formula & symmetry & measured & theory & theoretical electronic band gap [eV] \\
\hline
LiYCu2As2 & P-3m1 & - & HSE06 & 0.00 \\
2H-TaS2 & P63/mmc & - & r2SCAN+rVV10 & 0.13 \\
As1 Ir2 Se2 Sn1 & Pm, no. 6 & - & r2SCAN+rVV10 & 0.00 \\
F3 Ga1 H4 N1 & Fm$\bar{3}$m, no. 225 & - & HSE06 & 5.08 \\
iridium arsenide (Ir$_3$As$_{13}$) & R$\bar{3}$, no. 148 & - & r2SCAN & 0.46 \\
zirconia (ZrO$_2$) & P$\bar{4}$3m, no. 215 & ZrO2 (phase not stated): band gap = 5.8 eV (indirect) & HSE06 & 5.75 \\
Rb2Zn2AsP & P-6m2 & - & r2SCAN & 0.79 \\
P2 Se6 Sr2 & P2$_1$/c, no. 14 & - & HSE06 & 3.20 \\